With rev-vdW-DF2, we obtain for (CH3)2NNH2 adsorbed on Ir(111) precovered with hexafluoroacetylacetonate at 1.9 per nm² (1.61 nm² cell, hfac: hexafluoroacetylacetonate) a q$_{ads}$ (Bader) of 0.46 e, an adsorbate-induced work function change of -0.71 eV and a maximum harmonic vibrational wavenumber of the adsorbate of 3334 1/cm.
Calculations on MoCp2Cl2 adsorbed on Mo(110) precovered with 1.7 (Cp) per nm² (1.75 nm² cell) with rev-vdW-DF2 (remark: an adsorbed state may be short-lived) yield a q$_{ads}$ (Bader) of -1.54 e, an adsorbate-induced work function change of 0.12 eV and a maximum harmonic vibrational wavenumber of the adsorbate of 3151 1/cm.
With rev-vdW-DF2, we obtain for Rh(acac)(CO)2 adsorbed on Rh(211) precovered with 1.7 acac per nm² (1.78 nm² cell, acac: acetylacetonate) a q$_{ads}$ (Bader) of -0.28 e, an adsorbate-induced work function change of -0.12 eV and a maximum harmonic vibrational wavenumber of the adsorbate of 3102 1/cm.